Simulation summary

Cu3Au-type TiPt3(111) slab, 9.0 Å thick by PBEsol => nearest-neighbor distance averaged over all atoms 2.626 Å, slab thickness between the outermost nuclei 6.753 Å, separation of the closest pair of atoms 2.587 Å
Ge2SbAuTe5 (space group P3m1), (11-20) surface, 8.5 Å film by PBEsol => nearest-neighbor distance averaged over all atoms 2.746 Å, slab thickness between the outermost nuclei 6.562 Å, separation of the closest pair of atoms 2.592 Å